{"compound": "palladium silicide (Pd2Si)", "space_group": "P-62m", "system": "W solute, Δμi ≤ 0 and vacancy E_f ≥ 0 as the only bounds on the rich limits, no limits from other compounds", "method": "optB86b-vdW on r2SCAN geometries", "remark": "not checked against measurements; a lower, disordered structure isn't counted; this route is in doubt", "equilibrium activation energy for diffusion by the interstitial mechanism, relative to its most stable site (Pd-rich limit) [eV]": 3.23, "equilibrium activation energy for diffusion by the interstitial mechanism, relative to its most stable site (Si-rich limit) [eV]": 3.35}
{"compound": "C", "space_group": "Fd-3m", "system": "Cd on C's site, charge -2, atom: C with 3 C at 1.48 Å and 1 Cd at 1.92 Å, 1.9 Å from the defect", "method": "HSE06 ΔSCF on r2SCAN geometries", "remark": "such values missed their lab check; one k-point can split like atoms by about 0.3 eV", "change in carbon 1s binding energy from its perfect-crystal value [eV]": -4.46}
{"compound": "outward hopping of N at the Al termination of Al3Ti(110)", "system": "10.0 N/nm² adlayer (7 per cell), initial state: weakest-bound atom at its most stable site up to 2.15 Å deep, final state: at its most stable surface site, others adsorbed throughout", "method": "rev-vdW-DF2", "remark": "not checked against measurements; the layer reconstructs the surface, and other reconstructions may be lower; a whole plane shifted sideways, so it may depend on the slab's size; metastable, as a structure with a displaced host atom lies lower; the highest saddle may be that of a move along the surface; the saddle leads to a state with a displaced host atom; not the effective barrier, as the route passes a lower minimum that would trap the atom", "transition-state energy relative to the initial state, excluding zero-point energy [eV]": 1.25}
{"compound": "exit-channel complex of the protolysis ZrF4(g) + HBr(g) → ZrBrF3(g) + HF(g)", "system": "total electron spin 0", "method": "PBE0-D3(BJ)//ωB97X-D3(BJ)", "remark": "not checked against measurements", "H − H(separated reactants) at 298 K [kJ/mol]": -13.2}